First-principles data

SrSnS2F [P4/nmm, no. 129] was studied in PBEsol, where its formation energy per atom equals -1.83 eV atom⁻¹.
Within HISS, the (010) face of Ga3Al2N2P3 [Cm, no. 8] (5.3 Å thick film) is found to have an electron affinity χ of 4.27 eV.
Within HISS+SOC, Ta3TeI7 [P63mc] is found to have an electron band mass of 1.01 m_0.
The (001) surface of RbZnI3 [C2/m] (17.5 Å film) was studied in HSEsol, where its calculated lowest direct band-gap energy E_dir equals 4.248 eV.
Within HSE06, Nb substituting for Mg in MgO [Fm-3m] (6.25% Nb) is found to have a cell parameter a of 4.236 Å, an avg. dopant–NN distance (6 neighbors) of 2.216 Å and a relative variation of the volume per atom of 2.518 %.
The (110) face of LiNi2Si [Fm-3m, no. 225] (3.9 Å thick film) was studied in HSE06, where its electron work function equals 3.85 eV.
A neutral Si interstitial (Si(i)) in Ca3Cu4Si2 [C2/m, no. 12] (27-atom host supercell, chemical potentials taken from the elemental phases) was studied in PBEsol, where its E_form equals -0.05 eV.
Within r²SCAN, a neutral O vacancy (V(O)) (next to 1 Mo) in La2GeMoO8 [I-4, no. 82] (supercell size: 24 atoms) is found to have an average displacement of first-nearest-neighbor atoms away from the defect site of -0.092 Å and a displacement d_max of the most displaced host atom of 0.414 Å.
Within AM05, a neutral La vacancy (V(La)) (next to 6 S) in La3SeS2 [P-3m1, no. 164] (24-atom host supercell, chemical potentials taken from the elemental phases) (remark: doubtful: it includes the strain energy of another functional's geometry) is found to have an E_form of 2.85 eV.
Within r²SCAN, In3Ti2SnO6 [C2/m, no. 12] is found to have a N(E) within ~0.4 eV of E_F of 0.281 states/eV per atom, a spin polarisation of the electronic states near the Fermi level of 2.40 %, an arithmetic mean of the Voigt and Reuss shear moduli of 62.64 GPa, a VRH-averaged elastic modulus E of 162.5 GPa, a largest single-site spin moment (m_max) of 0.462 Bohr magnetons and a ΔE_mix vs. R-3m InSnO2 and R-3m InTiO2 of -88.10 meV per atom.
Within HSE03, the (001) face of YSc2Te4 [C2/m, no. 12] (19.2 Å thick film) (remark: doubtful: it includes the strain energy of another functional's geometry) is found to have a γ_surf of 0.90 J m-2.
The (010) surface of RbLiCd3O4 [Cm] (3.7 Å film) was studied in PBEsol, where its γ_surf equals 0.49 J m-2.
Within PBEsol, a film, in (0001) orientation, of Mn3Co (approximately 8 Å thick, with Ru on the outermost Co sites) is found to have an average nearest-neighbor distance ⟨d_NN⟩ of 2.316 Å, a z_max − z_min of the atomic positions of 6.157 Å and a distance from a substituent to the closest unsubstituted atom of the slab of 2.464 Å.
A neutral N vacancy (site 1 of 6) in HfZr4NbN6 [P3m1] (36-atom cell) was studied in PBEsol, where its N(E) within ~0.4 eV of E_F equals 0.345 states/eV per atom.
Within r²SCAN, P substituting for O (2-fold site) in KLiSO4 [P63] (1 in 24) is found to have a substitution energy E_sub of 6.06 eV.
Within r²SCAN, the (010) face of Cs2NaVO4 [P21/m, no. 11] (15.3 Å thick film) is found to have an electron affinity χ of 1.35 eV.